First-principles data

According to G₀W₀@r2SCAN, before the exciton, cubic Na2 O4 W1 (Fd-3m) has a computed fundamental gap from G0W0 without electron–hole interaction of 7.86 eV.

According to G₀W₀@r2SCAN, before the exciton, cubic Be1 Te1 (F-43m) has a computed fundamental gap from G0W0 without electron–hole interaction of 3.22 eV.

At the G₀W₀@r2SCAN, before the exciton level, triclinic Hf7 O16 Ti1 (P-1) shows a computed fundamental gap from G0W0 without electron–hole interaction of 4.95 eV.

At the G₀W₀@r2SCAN, before the exciton level, orthorhombic LaScO3 shows a computed fundamental gap from G0W0 without electron–hole interaction of 6.99 eV.

At the G₀W₀@r2SCAN, before the exciton level, Li5Ga4Al11O10N10 (Pmc21) shows a computed fundamental gap from G0W0 without electron–hole interaction of 5.93 eV.

According to G₀W₀@r2SCAN, before the exciton, perovskite CaHfO3 has a computed fundamental gap from G0W0 without electron–hole interaction of 6.88 eV.

At the G₀W₀@r2SCAN, before the exciton level, Er2O2(CN2) (P-3m1) (remark: 4f levels left out) shows a computed fundamental gap from G0W0 without electron–hole interaction of 6.01 eV.

According to G₀W₀@r2SCAN, before the exciton, PdSe2O5 (C2/c) has a computed fundamental gap from G0W0 without electron–hole interaction of 2.97 eV.

According to G₀W₀@r2SCAN, before the exciton, tetragonal Bi1 Mg1 O6 Sb1 (P4_2nm) has a computed fundamental gap from G0W0 without electron–hole interaction of 2.17 eV.

At the G₀W₀@r2SCAN, before the exciton level, brookite TiO2 (Pbca) shows a computed fundamental gap from G0W0 without electron–hole interaction of 3.92 eV.

At the G₀W₀@r2SCAN, before the exciton level, Rb7Ga(BF4)Br7 (R3m) shows a computed fundamental gap from G0W0 without electron–hole interaction of 6.56 eV.

According to G₀W₀@r2SCAN, before the exciton, α-V2O5 (Pmmn) has a computed fundamental gap from G0W0 without electron–hole interaction of 3.38 eV.

According to G₀W₀@r2SCAN, before the exciton, orthorhombic H2SiCO (Cmc2_1) has a computed fundamental gap from G0W0 without electron–hole interaction of 7.57 eV.

At the G₀W₀@r2SCAN, before the exciton level, cubic Li2 O1 (Fm-3m) shows a computed fundamental gap from G0W0 without electron–hole interaction of 8.20 eV.

At the G₀W₀@r2SCAN, before the exciton level, trigonal C1 N2 O2 Y2 (P-3m1) shows a computed fundamental gap from G0W0 without electron–hole interaction of 5.92 eV.

According to G₀W₀@r2SCAN, before the exciton, KNaS4 (I-42d) has a computed fundamental gap from G0W0 without electron–hole interaction of 3.90 eV.